Simulation summary

At the ωB97M-V//r2SCAN+rVV10 level, acetic acid adsorbed on hydroxylated anatase TiO2(001), with 4.7 terminal OH per nm² (molecular adsorbate, areal density 0.78 nm⁻²) (remark: not checked against measurements; the real surface's reconstruction is left out) shows an electronic adsorption energy ΔE_ads, exothermic negative of -0.75 eV. According to rev-vdW-DF2//r2SCAN+rVV10, trimethyl(pyrrolidino)silane adsorbed on amorphous SiO2 with 4.1 OH per nm² (molecular adsorbate, areal density 0.69 nm⁻²) (remark: the same calculation in r2SCAN+rVV10 missed its lab check; one small patch, and a learned potential made the glass; the surface is metastable, as it has a lower form; at best metastable, as a reacted form is lower in r2SCAN+rVV10) has an electronic adsorption energy ΔE_ads, exothermic negative of -1.12 eV. At the r2SCAN+rVV10 level, Ni(acac)2 adsorbed on bare NiSi(010), in the setting Pnma, whose b is the shortest axis (coverage 0.44 per nm², intact) (remark: not checked against measurements; the thin slab distorts; the surface is metastable, as it has a lower form) shows an electronic adsorption energy ΔE_ads, exothermic negative of -3.39 eV. According to r2SCAN+rVV10, Si(nPr)(OMe)3 adsorbed on hydroxylated monoclinic HfO2(-111), with 2.3 terminal OH and 2.3 bridging OH per nm² (molecular adsorbate, areal density 0.76 nm⁻²) (remark: not checked against measurements) has an electronic adsorption energy ΔE_ads, exothermic negative of -2.32 eV. At the optB88-vdW//rev-vdW-DF2 level, I/NiAl(110) (Al/Ni termination, O precoverage 10.7 nm⁻²) (cell cross-section 0.94 nm^2) (remark: the same calculation in rev-vdW-DF2 missed its lab check on clean surfaces; the surface itself rearranges) shows an adsorbate binding energy (negative = attractive) of -2.31 eV and an adsorption energy relative to that on the clean surface (positive = destabilized) of 0.36 eV. At the RPBE//rev-vdW-DF2 level, MoO2F adsorbed on Mo(111) (remark: the same calculation in rev-vdW-DF2 missed its lab check) shows an adsorbate binding energy (negative = attractive) of -5.15 eV and a formation energy (reference phases: Mo(s), HF(g), H2O(g), H2(g)) of -3.79 eV. At the ωB97M-V//r2SCAN+rVV10 level, H2O on fluorinated α-Al2O3(0001) (5.1 terminal and 5.1 bridging F per nm²) (molecular adsorbate, areal density 0.73 nm⁻²) (remark: not checked against measurements; a bond of the surface opens) shows an electronic adsorption energy ΔE_ads, exothermic negative of -1.40 eV. According to rev-vdW-DF2//r2SCAN+rVV10, SiI4 at the mono-H-terminated Si(111) surface, one H per topmost Si (molecular adsorbate, areal density 0.87 nm⁻²) (remark: not checked against measurements) has an electronic adsorption energy ΔE_ads, exothermic negative of -0.43 eV. According to rev-vdW-DF2//r2SCAN+rVV10, Hf(NEtMe)4 adsorbed on 4H-SiC(0001), with one OH on each top Si atom (molecular adsorbate, areal density 0.56 nm⁻²) (remark: not checked against measurements; an idealized termination) has an electronic adsorption energy ΔE_ads, exothermic negative of -0.62 eV. According to rev-vdW-DF2, CoCp(CO)2 adsorbed on bare CoSi2(111), ending in a Si-Co-Si trilayer (molecular adsorbate, areal density 0.91 nm⁻²) (remark: not checked against measurements; partly dissociated, with a bond stretched by over 18%) has an electronic adsorption energy ΔE_ads, exothermic negative of -1.56 eV. According to r2SCAN+rVV10, atomic N adsorbed on hydroxylated wurtzite ZnO(10-10), with 3.0 terminal OH, 3.0 bridging OH and 3.0 H2O per nm² (0.75/nm² coverage) (remark: not checked against measurements; at best metastable, as a reacted form is lower in r2SCAN+rVV10; a bond of the surface opens) has an electronic adsorption energy ΔE_ads, exothermic negative of -0.96 eV and a ΔE_ads relative to ½ N2(g) of 3.83 eV. According to r2SCAN+rVV10, SiCl4/β-Si3N4(0001) with 6.0 NH2 and 6.0 NH per nm² (molecular adsorbate, areal density 0.67 nm⁻²) (remark: not checked against measurements) has an electronic adsorption energy ΔE_ads, exothermic negative of -0.43 eV. According to RPBE, adsorbed Br atom on the bare (110) surface of tungsten (0.88/nm² coverage) (remark: the same calculation in r2SCAN+rVV10 missed its lab check) has an electronic adsorption energy ΔE_ads, exothermic negative of -3.35 eV and a ΔE_ads relative to ½ Br2(g) of -2.23 eV. According to RPBE//rev-vdW-DF2, Ru(dmbd)(CO)3 adsorbed on Ru(0001) precovered with 5.0 O per nm² (1.59 nm² cell, dmbd: 2,3-dimethylbutadiene) (remark: the same calculation in rev-vdW-DF2 missed its lab check on clean surfaces) has an adsorbate binding energy (negative = attractive) of -0.23 eV. At the HSE06-D3//r2SCAN+rVV10 level, SiMe3(NHSiMe3) adsorbed on bare AlN(10-10) (molecular adsorbate, areal density 0.59 nm⁻²) (remark: not checked against measurements; at best metastable, as a reacted form is lower in r2SCAN+rVV10) shows an electronic adsorption energy ΔE_ads, exothermic negative of -2.57 eV. At the HSE06-D3//r2SCAN+rVV10 level, CoCp2 adsorbed on bare Si0.5Ge0.5(100), with buckled dimers (p(2×2)) (molecular adsorbate, areal density 0.82 nm⁻²) (remark: the same calculation in r2SCAN+rVV10 missed its lab check; partly dissociated, with a bond stretched by over 18%; one random arrangement of the alloy) shows an electronic adsorption energy ΔE_ads, exothermic negative of -1.87 eV. According to HSE06-D3//r2SCAN+rVV10, C2H6 adsorbed on Ge(100)-(2×1), with one Cl on each dimer atom (coverage 0.78 per nm², intact) (remark: not checked against measurements) has an electronic adsorption energy ΔE_ads, exothermic negative of -0.18 eV. At the optB88-vdW//rev-vdW-DF2 level, CH3OH adsorbed on Ir(111) precovered with 3.9 F per nm² (1.03 nm² cell) (remark: the same calculation in rev-vdW-DF2 missed its lab check on clean surfaces) shows an adsorbate binding energy (negative = attractive) of -1.58 eV and an adsorption energy relative to that on the clean surface (positive = destabilized) of -0.86 eV. At the r2SCAN+rVV10 level, bis(N,N'-diisopropylacetamidinato)iron adsorbed on bare Cu(111) (molecular adsorbate, areal density 0.67 nm⁻²) (remark: this method missed its lab check; partly dissociated, with a bond stretched by over 18%) shows an electronic adsorption energy ΔE_ads, exothermic negative of -2.16 eV. At the RPA@PBEsol//r2SCAN+rVV10 level, atomic O adsorbed on bare TiN(100) (coverage 0.86 per nm²) (remark: not checked against measurements; a bond of the surface opens) shows an electronic adsorption energy ΔE_ads, exothermic negative of -5.44 eV.